Calculated properties

| Compound | Symmetry | System | Theory | Remark | Result |
|---|---|---|---|---|---|
| cubic barium stannate (BaSnO$_3$) | #221 | cubic perovskite, ideal tensile test along [100], cell free to relax under zero stress in the other components | DFT-r2SCAN | - | strain perpendicular to both the pulling direction and [010] at 1% axial extension -0.2 %; strain perpendicular to both the pulling direction and [010] at 2.5% axial extension -0.6 %; strain perpendicular to both the pulling direction and [010] at 5% axial extension -1.1 % |
| Co migration along the hcp Ru (10-12)[1-210] symmetric tilt GB | - | - | DFT-r2SCAN | this method missed its lab check; may depend on the cell's width | change in diffusion activation energy from bulk to boundary (direction of lowest activation energy) -0.97 eV; effective boundary activation energy with segregation, Q$_{gb}$ + E$_{seg}$, minus the bulk activation energy (lowest-Q direction) -1.52 eV |
| the reaction SiHN(CH3)2* → SiN(CH3)2* + H* on Si/Ti-terminated Ti5Si3(0001) | - | - | optB88-vdW//rev-vdW-DF2 | not checked against measurements; the program warned about an electronic state | energy of reaction with all species adsorbed separately -0.60 eV |
| amorphous oxide of In and Ga in the atomic ratio 1:2 | - | Ga atom (neighbours O at 1.81, 1.95 and 1.96 Å; H at 1.51 Å; nearest metal Ga at 2.79 Å; 1.51 Å from the defect) at an O vacancy with one H 3.4 Å away (charge +1; as H on metal; the missing O was bonded to 1 In and 3 Ga; the metals nearest to the vacant site are Ga at 1.8 Å, Ga at 2.0 Å, Ga at 2.2 Å, In at 2.7 Å and Ga at 3.3 Å) | HSE06 on r²SCAN geometries | such values missed their lab check; a learned potential made the glass | C_Q(⁷¹Ga) -47.0 MHz; η$_Q$ 0.50 |
| c-indium oxide | - | ruthenium at the indium position (RuIn), charge +1, spin 1, on the In site with 6 O at a mean 2.18 Å, about Ci symmetry, nucleus: In with 6 O at 2.11 to 2.22 Å, 3.83 Å from the atom with the most spin, mean of 2 alike | PBEsol on HSE06 geometries | - | ¹¹⁵In nuclear quadrupole coupling constant -135 MHz; N↑ − N↓ in the atom's Voronoi cell 0.004 electrons |
| α-Ga2O3 (R-3c) with Ge on 6.25% of the Ga sites (2.6×10²¹ cm⁻³) | - | periodic array of neutral dopants, at the undoped r2SCAN lattice, site symmetry 3 | DFT-r2SCAN | not checked against measurements | average Ge nearest-neighbor distance 1.946 Å; shortest distance from Ge to an atom in its first coordination shell 1.886 Å; largest first-shell Ge–neighbor separation 2.006 Å; Ge off-centering distance 0.04 Å; mean undoped-host bond length at the substitution site 1.999 Å |
| gaseous AlClBr2 | - | name: dibromochloroaluminium | G0W0@ωB97X-D3(BJ)//ωB97X-D3(BJ) | not checked against measurements | binding energy of occupied level 2 counted down from the HOMO, degenerate levels counted once 11.5 eV; binding energy of occupied level 3 counted down from the HOMO, degenerate levels counted once 11.8 eV; binding energy of occupied level 4 counted down from the HOMO, degenerate levels counted once 12.3 eV; binding energy of occupied level 5 counted down from the HOMO, degenerate levels counted once 12.9 eV; binding energy of occupied level 6 counted down from the HOMO, degenerate levels counted once 13.4 eV; binding energy of occupied level 7 counted down from the HOMO, degenerate levels counted once 13.6 eV |
| diamond cubic Si | Fd-3m | Se on Si's site next to interstitial Cl, charge 0, spin 1/2, about Cs symmetry, nucleus: Si with 3 Si at 2.34 to 2.35 Å and 1 Se at 2.41 Å, 4.15 Å from the atom with the most spin | DD-PBE0 on HSE06 geometries | probably depends on the cell's size; sensitive to the k-mesh; the isotropic part lacks core polarization | isotropic ²⁹Si hyperfine parameter A$_{iso}$ -4.94 MHz; silicon-29 dipolar hyperfine coupling constant (A∥ − A$_{iso}$)/2 -5.32 MHz |
| oxygen vacancy with an added nitrogen atom near the interface of orthorhombic Hf$_{0.5}$Zr$_{0.5}$O$_2$(100) deposited on amorphous Al$_2$O$_3$ | - | 0.0 Å deep in a-Al$_2$O$_3$, measured from interface 1 | DFT-HSE06 | one site in one model; a lower structure may be missing; not checked against measurements | energy required to remove the N atom to a free neutral atom at fixed defect charge +2 1.73 eV; binding energy (positive if bound) relative to a free N atom (Fermi level at mid-gap of orthorhombic Hf0.5Zr0.5O2) 3.36 eV |
| gas-phase protolysis Pt(CH3)3Cp + CH3CH2OH → Pt(CH3CH2O)(CH3)2Cp + CH4 | - | - | transition-state theory with Eckart tunneling on r²SCAN-D4//ωB97X-D3(BJ) | the same calculation in ωB97M-V missed its lab check on rates | common logarithm of the high-pressure limiting rate coefficient in cm³ molecule⁻¹ s⁻¹ at 100 °C -35.5; common logarithm of the high-pressure limiting rate coefficient in cm³ molecule⁻¹ s⁻¹ at 200 °C -31.4; common logarithm of the high-pressure limiting rate coefficient in cm³ molecule⁻¹ s⁻¹ at 300 °C -28.5; common logarithm of the high-pressure limiting rate coefficient in cm³ molecule⁻¹ s⁻¹ at 400 °C -26.5 |
| gaseous RuCpH(CO)2 | - | name: dicarbonyl(cyclopentadienyl)hydridoruthenium | G0W0@ωB97X-D3(BJ)//ωB97X-D3(BJ) | not checked against measurements | binding energy of occupied level 19 counted down from the HOMO, degenerate levels counted once 27.6 eV; binding energy of occupied level 20 counted down from the HOMO, degenerate levels counted once 34.2 eV |
| La-doped ferroelectric orthorhombic HfO$_2$ (Pca2_1, 12.5% of cation sites) with charge-compensating vacancies on 3.12% of the O sites and the dopants successively filling adjacent cation planes perpendicular to the a axis | - | fully relaxed Hf$_{28}$La$_4$O$_{62}$ supercell | DFT-HSE06 | - | mean static k value at fixed strain 23.4; static relative permittivity ε$_r$ along the long axis a at constant strain 20.2; static dielectric constant along b at fixed strain 24.9; ε$_{cc}$(0) at fixed strain, c being the polar axis 25.1 |
| monoclinic hafnium oxide | #14 | lead at the hafnium position (PbHf), -1 charge state, S = 1/2, symmetry close to C1 | r²SCAN on HSE06 geometries | this charge is never the stable one | combined contribution of all hafnium atoms to the net spin magnetisation 0.04 electrons; combined contribution of all oxygen atoms to the net spin magnetisation 0.63 electrons; combined contribution of all lead atoms to the net spin magnetisation 0.32 electrons |
| gaseous InCl2(dmae) | - | name: dichloro(2-dimethylaminoethoxo)indium | G0W0@ωB97X-D3(BJ)//ωB97X-D3(BJ) | not checked against measurements | binding energy of occupied level 8 counted down from the HOMO, degenerate levels counted once 13.3 eV; binding energy of occupied level 9 counted down from the HOMO, degenerate levels counted once 13.7 eV; binding energy of occupied level 10 counted down from the HOMO, degenerate levels counted once 13.9 eV; binding energy of occupied level 11 counted down from the HOMO, degenerate levels counted once 14.5 eV; binding energy of occupied level 12 counted down from the HOMO, degenerate levels counted once 14.8 eV; binding energy of occupied level 13 counted down from the HOMO, degenerate levels counted once 15.2 eV |
| β-Si$_3$N$_4$(0001) with Cl and NH coverages of 6.0 and 6.0 nm⁻² | - | etch step (*N)SiCl3 + Cl2(g) → *NCl + SiCl4(g) (Cl2 breaking the last Si-N back bond; once the site has reacted with 2 HCl), supercell cross-section 1.50 nm² | HSE06-D3(BJ)//r²SCAN+rVV10 with a ωB97M-V cluster correction | not checked against measurements; includes the strain of a crowded layer | adsorption energy of the pre-reaction complex (negative if exothermic) -0.23 eV; ΔE$_{rxn}$ with reactants and products at infinite separation -0.64 eV; reaction energy before product desorption (relative to isolated reactants) -1.06 eV; desorption energy of the gas-phase product 0.42 eV |
| aqueous [Sn(C2H4NO2)(OH)5]²⁻ | - | octahedral, singlet, ligand bound by 1 amine N; ligand, in any protonation state: glycinate | ωB97M-V/SMD//B3LYP-D4 with no outer waters | - | highest occupied orbital eigenvalue ε$_H$ -9.714 eV; LUMO eigenvalue (state may have diffuse character) 0.629 eV; ΔG$_{solv}$ (implicit solvent) -871.6 kJ mol⁻¹; total dipole moment (COM origin) 13.66 D |
| orthorhombic titanium disilicide (TiSi$_2$) | #63 | freestanding NW (wire axis ∥ [100], D = 1.47 nm), 42 atoms/cell, cell formula Ti$_{14}$Si$_{28}$ | DFT-r2SCAN | - | N$_{broken}$/N$_{bulk}$ for bonds no longer than 3.1 Å in the ideal cut 16 %; ratio of undercoordinated to total atoms N$_{uc}$/N$_{tot}$ for the ideal bulk truncation 48 % |
| α-cristobalite SiO$_2$(101) surface with 4.9 single silanol groups/nm² | - | reaction O-Zr(NEtMe)3* → O-Zr(NEtMe)(NMeCHMe)* + HNEtMe (hydrogen transfer between ligands; following O-H* + Zr(NEtMe)4 → O-Zr(NEtMe)3* + HNEtMe; the grafted Zr is bonded to one O and one OH of the surface), slab area 1.63 nm² per cell | RPBE//r²SCAN+rVV10 | not checked against measurements; other bonds change too | E(separated products) − E(initial state) 0.74 eV; reaction energy to the bound products, pre-desorption 0.68 eV; desorption energy E$_{des}$ of the gaseous product 0.06 eV |
| theta-alumina | #12 | hafnium at the aluminum position adjacent to a hydrogen interstitial defect (Hf$_{\mathrm{Al}}$–H$_{\mathrm{i}}$), charge -1, Cs symmetry, local vibrational mode: the 2nd highest of 3 | DFT-r2SCAN | - | ω$_{harm}$ 1490 cm⁻¹; harmonic vibrational frequency (100-site supercell, single k-point) 1482 cm⁻¹; harmonic frequency with the defect's H replaced by D 1082 cm⁻¹ |
| tetragonal tin monoxide | - | silicon at the oxygen position (SiO) | DD-RSH-CAM | an unsure finite-size correction; a charge may not be stable; the host's gap may be too wide; this method missed its lab check | (0/-2) transition level above the valence band 0.36 eV |
| monoclinic gallium oxide | - | indium at the gallium position adjacent to a vacant gallium site (InGa–VGa), charge -3, on the Ga site with 4 O at 1.84 to 1.87 Å, the Ga site with 4 O at 1.84 to 1.87 Å, the Ga site with 4 O at 1.84 to 1.87 Å and the Ga site with 6 O at 1.94 to 2.08 Å, atom: Ga with 6 O at 1.89 to 2.17 Å, part of the defect | DFT-r2SCAN | - | ground-state Bader charge of Ga 1.96 e |
| HZO (HfZrO$_4$) | #7 | tantalum at the hafnium position (TaHf), polar orthorhombic phase, Hf and Zr in alternate (001) planes, charge -1, spin 1, about C1 symmetry, nucleus: Hf with 7 O at 2.05 to 2.22 Å, 3.48 Å from the atom with the most spin | DFT-HSE06 | hardly checked against measurements for such a metal; the isotropic part lacks core polarization | A$_{iso}$(¹⁷⁷Hf) 9.09 MHz; dipolar ¹⁷⁷Hf hyperfine coupling constant T (A∥ = a$_{iso}$ + 2T) -0.27 MHz |
| added Pd atom in a-Ti$_{47}$N$_{33}$O$_{20}$ | - | optimized from starting points in the largest free-volume pockets, avg. over sites | PBEsol on r²SCAN geometries | the same calculation in r2SCAN missed its lab check; a learned potential made the glass; other atoms move most in some hops; single hops understate the barrier to diffusion | minimum single-hop barrier 1.15 eV; E$_{sol}$ at the TS of the minimum-barrier hop (vs. bulk Pd) 2.27 eV |
| SiH$_2$Cl$_2$ on a hydroxylated MgO(111) slab, bridging OH density 13.1 nm⁻² | - | not dissociated, surface concentration 1.09E14 cm-2 | r²SCAN+rVV10 | not checked against measurements; at best metastable, as a reacted form is lower in r2SCAN+rVV10; a bond of the surface opens | ΔE$_{ads}$ (negative means binding) -0.84 eV |